an extra Li atom in amorphous MgAl2O4, charge +1, mean over cells
functional: PBEsol on r2SCAN geometries
remark: not checked against measurements; a learned potential made the glass
migration barrier over 10 Å from the lowest-energy site: 1.50 eV

one Ga interstitial in phosphorus-doped silica glass with one P per eight Si, in charge state +1, mean value across supercells
functional: DD-PBE0 on r2SCAN geometries
remark: not checked against measurements; the glass is a bond-switching model
migration barrier over 10 Å from the lowest-energy site: 1.11 eV

Co interstitial in a-SiOCN with 11% H, in charge state 0, mean value across supercells
functional: HSE06 on r2SCAN geometries
remark: not checked against measurements; the glass is a bond-switching model; a lower path may be missing
migration barrier over 10 Å from the lowest-energy site: 2.39 eV

interstitial Na atom in porous organosilicate glass (SiCOH) with two methyls per three Si atoms, in charge state +1, mean value across supercells
functional: PBEsol on r2SCAN geometries
remark: not checked against measurements; the glass is a bond-switching model; a saddle is unconfirmed
migration barrier over 10 Å from the lowest-energy site: 0.63 eV

an extra Cu atom in silicon-rich hydrogenated amorphous silicon nitride (SiN:H) with 13% H, charge 0, mean over cells
functional: DD-PBE0 on r2SCAN geometries
remark: not checked against measurements; the glass is a bond-switching model; the guest binds to a flaw of the glass in some cells
migration barrier over 10 Å from the lowest-energy site: 1.23 eV

Ag atom inserted into amorphous SiO2, in charge state +1, mean value across supercells
functional: PBEsol on r2SCAN geometries
remark: the same calculation in r2SCAN missed its lab check; a learned potential made the glass
migration barrier over 10 Å from the lowest-energy site: 0.50 eV

an extra Mg atom in silicon-rich hydrogenated amorphous silicon nitride (SiN:H) with 13% H, charge 0, mean over cells
functional: DD-PBE0 on r2SCAN geometries
remark: not checked against measurements; the glass is a bond-switching model; a lower path may be missing
migration barrier over 10 Å from the lowest-energy site: 2.99 eV

an extra Ru atom in amorphous LaAlO3, charge 0, mean over cells
functional: DFT (r2SCAN)
remark: not checked against measurements; a learned potential made the glass
migration barrier over 10 Å from the lowest-energy site: 2.40 eV

Li atom inserted into amorphous Nb2O5, in charge state +1, mean value across supercells
functional: DFT (r2SCAN)
remark: not checked against measurements; a learned potential made the glass
migration barrier over 10 Å from the lowest-energy site: 0.84 eV

Al atom inserted into amorphous ZrSiO4, in charge state +1, mean value across supercells
functional: DD-PBE0 on r2SCAN geometries
remark: not checked against measurements; a learned potential made the glass; charge or spin leaves the guest in some cells; an electronic state is unsure
migration barrier over 10 Å from the lowest-energy site: 3.70 eV

borosilicate glass (4 B : 15 Si) with a single K interstitial, in charge state +1, mean value across supercells
functional: r2SCAN+rVV10 on r2SCAN geometries
remark: not checked against measurements; the glass is a bond-switching model; a lower path may be missing
migration barrier over 10 Å from the lowest-energy site: 0.83 eV

an extra Ru atom in borophosphosilicate glass with three B and two P to 14 Si, charge 0, mean over cells
functional: HSE06 on r2SCAN geometries
remark: not checked against measurements; the glass is a bond-switching model
migration barrier over 10 Å from the lowest-energy site: 1.87 eV

extra Li atom in borophosphosilicate glass with 3 B and 2 P per 14 Si, in charge state +1, mean value across supercells
functional: PBEsol on r2SCAN geometries
remark: not checked against measurements; the glass is a bond-switching model
migration barrier over 10 Å from the lowest-energy site: 1.40 eV

Cu atom inserted into amorphous SiO2, in charge state +1, mean value across supercells
functional: PBEsol on r2SCAN geometries
remark: the same calculation in r2SCAN missed its lab check; a learned potential made the glass
migration barrier over 10 Å from the lowest-energy site: 0.78 eV

Ru atom inserted into amorphous GeSe2, in charge state 0, mean value across supercells
functional: HSE06 on r2SCAN geometries
remark: not checked against measurements; a learned potential made the glass; a saddle is unconfirmed; the guest binds to a flaw of the glass in some cells; an electronic state is unsure; a lower path may be missing
migration barrier over 10 Å from the lowest-energy site: 3.52 eV

an extra Mg atom in amorphous LaAlO3, charge +2, mean over cells
functional: DFT (r2SCAN)
remark: not checked against measurements; a learned potential made the glass; a lower path may be missing
migration barrier over 10 Å from the lowest-energy site: 2.87 eV

an extra Mo atom in amorphous SiOCN with 11% H, charge +1, mean over cells
functional: r2SCAN+rVV10 on r2SCAN geometries
remark: not checked against measurements; the glass is a bond-switching model; an electronic state is unsure; a lower path may be missing
migration barrier over 10 Å from the lowest-energy site: 2.04 eV

Na atom inserted into amorphous Nb2O5, in charge state +1, mean value across supercells
functional: DD-PBE0 on r2SCAN geometries
remark: not checked against measurements; a learned potential made the glass
migration barrier over 10 Å from the lowest-energy site: 1.36 eV

Li atom inserted into amorphous Zr2Al2O7, in charge state +1, mean value across supercells
functional: DFT (r2SCAN)
remark: not checked against measurements; a learned potential made the glass
migration barrier over 10 Å from the lowest-energy site: 2.00 eV

an extra Mo atom in amorphous Ga2O3, charge +4, mean over cells
functional: r2SCAN+rVV10 on r2SCAN geometries
remark: not checked against measurements; a learned potential made the glass; a saddle is unconfirmed; a lower path may be missing
migration barrier over 10 Å from the lowest-energy site: 5.26 eV

interstitial Sr in organosilicate glass (SiCOH) with CH2 making up a quarter of the inter-silicon bridges, in charge state +2, mean value across supercells
functional: r2SCAN+rVV10 on r2SCAN geometries
remark: not checked against measurements; the glass is a bond-switching model
migration barrier over 10 Å from the lowest-energy site: 1.50 eV

K interstitial in a-SiBCN with 8% H, in charge state +1, mean value across supercells
functional: PBEsol on r2SCAN geometries
remark: not checked against measurements; the glass is a bond-switching model; the guest binds to a flaw of the glass in some cells
migration barrier over 10 Å from the lowest-energy site: 1.39 eV

an extra Li atom in fluorosilicate glass (SiOF) with 7% F, charge +1, mean over cells
functional: HSE06 on r2SCAN geometries
remark: not checked against measurements; the glass is a bond-switching model
migration barrier over 10 Å from the lowest-energy site: 0.68 eV

extra Zn atom in H-free amorphous silicon oxycarbide with 9% C, in charge state 0, mean value across supercells
functional: r2SCAN+rVV10 on r2SCAN geometries
remark: not checked against measurements; the glass is a bond-switching model; a lower path may be missing
migration barrier over 10 Å from the lowest-energy site: 1.59 eV